DFT results

When K2UF6 [P-62m] is calculated with r2SCAN+rVV10, the bulk elastic modulus is 57 GPa.
We ran DFT-HSE06 on ordered Mg<sub>0.5</sub>Cd<sub>0.5</sub>GeP<sub>2</sub> [I-4, no. 82] and found that its calculated E<sub>g</sub> (direct) is 2.15 eV and its calculated energy gap including spin-orbit interaction is 2.13 eV.
When InHg<sub>2</sub>AgSe<sub>4</sub> [I-4, no. 82] is calculated with r2SCAN+rVV10, the net magnetization is 0.00 Bohr magnetons per atom.
When AlNb [Cmmm, no. 65] is calculated with DFT-r2SCAN, the mass density is 5.97 g/cm^3, the energy above the convex hull of competing phases is 50 meV atom⁻¹, the cohesive energy is 5.36 eV/atom and the density of states at the Fermi energy is 0.40 per eV per atom.
We ran DFT-HSE06 on SnCdAg<sub>2</sub>SeS<sub>3</sub> [Pc, no. 7] and found that its calculated E<sub>g</sub> (direct) is 1.50 eV, its calculated energy gap including spin-orbit interaction is 1.48 eV, its mass density is 5.02 g/cm^3 and its energy above the convex hull of competing phases is -3 meV atom⁻¹.
We ran r2SCAN+rVV10 on the (131) surface of BaCuSb2 [Cmcm] and found that its surface energy per unit area is 0.54 J m-2.
We ran DFT-HSE06 on Cd<sub>3</sub>Se<sub>2</sub>S [Cc, no. 9] and found that its heat of formation is -0.76 eV/atom.
When NaPb2Se3 [Immm] is calculated with r2SCAN+rVV10, the heat of formation is -0.74 eV/atom.
We ran HSE06 without dispersion (on r2SCAN+rVV10's structures) on 3R-MoSe<sub>2</sub> (scheme: MBD-FI, parts: layers) and found that its exfoliation energy per unit area from dispersion-uncorrected HSE06 is -2.6 meV/Å².
When Sn<sub>3</sub>CuTi<sub>5</sub> [P6<sub>3</sub>/mcm, no. 193] is calculated with DFT-PBEsol, the heat of formation is -0.41 eV/atom.
When Sr<sub>2</sub>H<sub>3</sub>I [P-3m1, no. 164] is calculated with r2SCAN+rVV10, the heat of formation is -1.04 eV/atom.
We ran DFT-r2SCAN on HgCsBrCl<sub>2</sub> [P4/mmm, no. 123] and found that its heat of formation is -1.33 eV/atom.
We ran DFT-HSE06 on BaGa2Se4 [Fddd] and found that its calculated E<sub>g</sub> (direct) is 2.97 eV and its calculated energy gap including spin-orbit interaction is 2.85 eV.
We ran DFT-r2SCAN on ReWV<sub>2</sub> [Fm-3m, no. 225] and found that its average volume per atom is 14.1 Å³/atom.
We ran G0W0 with the Wannier-Mott model (from r2SCAN) on Ag2HgGeSe3S [Cm] (remark: with the binding by the Wannier-Mott model) and found that its calculated optical gap E<sub>opt</sub> from G_0W_0 plus the Bethe-Salpeter equation is 0.73 eV and its G0W0-BSE energy of the first direct exciton is 0.73 eV.
We ran PBEsol, at the ground state's structure on LaSiO<sub>3</sub>F [P-62c, no. 190] and found that its estimated depth of the Ce³⁺ 5d level below the conduction band edge is 0.59 eV.
We ran DFT-r2SCAN on the Ti<sub>3</sub>LiO<sub>6</sub> (201) surface [Cm, no. 8] and found that its E<sub>ads</sub>(O) from r2SCAN is -1.158 eV, its ΔE<sub>ads</sub>(OOH) at the r²SCAN level is 2.01 eV and its ΔE(O*) − ΔE(OOH*) computed with r2SCAN is -3.17 eV.
When Co on Cu's site in Cu3Ga3Te4Se2 [C2] is calculated with the study of a defect (r2SCAN+rVV10, against HSE06's band edges), the defect formation energy for a midgap Fermi level, minimized over the allowed atomic chemical potentials is 0.35 eV.
We ran DFT-r2SCAN on the Nb<sub>3</sub>Ta<sub>2</sub>C<sub>4</sub> (31-2) surface [C2/m, no. 12] (remark: on (31−2), with the saddle 0.20 eV below the gas) and found that its r2SCAN H<sub>2</sub>O(g) dissociative chemisorption barrier is 0.00 eV.
We ran an optimally tuned hybrid (PBE-based, with a spin-orbit correction) on La5B4N9 [Pbcm] and found that its calculated direct–fundamental bandgap difference (optimally tuned hybrid functional) is 0.00 eV.
When Ta<sub>3</sub>ZrN<sub>6</sub> [Ia-3, no. 206] is calculated with DFT-r2SCAN, the bulk elastic modulus is 278 GPa.
We ran DFT-r2SCAN on Tb2PdGe2 [C2/m] and found that its bulk elastic modulus is 99 GPa.
We ran DFT-r2SCAN on Zn<sub>3</sub>RuMg<sub>2</sub> [R-3m, no. 166] and found that its net magnetization is 0.00 Bohr magnetons per atom.
We ran DFT-r2SCAN on TlNbB2O6 [Pna21] and found that its bulk elastic modulus is 38 GPa.
When ordered HgTe<sub>0.8</sub>Se<sub>0.2</sub> [R3m, no. 160] is calculated with DFT-r2SCAN, the net magnetization is 0.00 Bohr magnetons per atom.
We ran r2SCAN+rVV10, against HSE06's band edges on carbon-site chromium in C<sub>5</sub>H<sub>7</sub>ON<sub>3</sub>S·3H<sub>2</sub>O [P-1, no. 2] and found that its donor ionization energy ΔE<sub>D</sub> from the conduction band edge is 3.65 eV, its acceptor ionization energy ΔE<sub>A</sub> from the valence band edge is 2.68 eV, its ionisation energy of the defect's deepest level with respect to the closer band edge is 1.52 eV, its defect luminescence band maximum is 1.74 eV and its classical capture barrier is 0.80 eV.
We ran r2SCAN+rVV10 on the B2 PdSc (221) surface and found that its E<sub>vac</sub> − E<sub>F</sub> is 3.52 eV.
When the MgAg<sub>2</sub>GeS<sub>4</sub> (211) surface [I-4, no. 82] is calculated with DFT-r2SCAN, the surface energy per unit area is 0.50 J m-2.
We ran DFT-r2SCAN on AgSbTeO<sub>2</sub>F<sub>6</sub> [P2<sub>1</sub>/c, no. 14] and found that its mass density is 4.92 g/cm^3, its energy above the convex hull of competing phases is 30 meV atom⁻¹ and its cohesive energy is 3.58 eV/atom.
We ran DFT-r2SCAN on the TaRuO<sub>4</sub> (100) surface [I4<sub>1</sub>md, no. 109] and found that its E<sub>vac</sub> − E<sub>F</sub> is 5.43 eV.
When the Be<sub>3</sub>Co (213) surface [I4/mmm, no. 139] is calculated with DFT-r2SCAN, the surface energy per unit area is 2.74 J m-2.
We ran r2SCAN+U on Ba3CoSb2O9 [P63/mmc] and found that its mass density is 6.59 g/cm^3 and its energy above the convex hull of competing phases is -45 meV atom⁻¹.